Task: estimate the PBEsol ΔSCF on r2SCAN+rVV10 geometries result for a surface Ru atom (bonded to 9 Ru, and to N and Zr of the adsorbate; 0.2 Å above the adsorbate-free surface's top heavy atom; one of 2 alike) beside intact adsorbed Zr(NEtMe)4 on bare Ru(0001) (coverage 0.63 per nm²) (remark: its lab check passed, but had no case like this).
Answer: core-level Ru 3d5/2 binding energy (from the Fermi level, calibrated to one measured line) 279.74 eV and core-level Ru 3d5/2 binding-energy shift (relative to the substrate's own line) -0.25 eV

Q: What does r2SCAN ΔSCF on r2SCAN+rVV10 geometries give for a Ru atom (in a molecule with no bond to the surface; bonded to 10 C) of intact adsorbed RuCp2 on amorphous Al2O3 surface with OH at an areal density of 7.2 nm⁻² (coverage 0.90 per nm²) (remark: its lab check passed, but had no case like this; one small patch, and a learned potential made the glass; the surface is metastable, as it has a lower form; its calibration, in a metal, may not carry over; less sure for a transition metal in a compound)?
A: The core-level Ru 3d5/2 binding energy (from the vacuum level of the adsorbate-free surface, calibrated to one measured line) is 285.25 eV.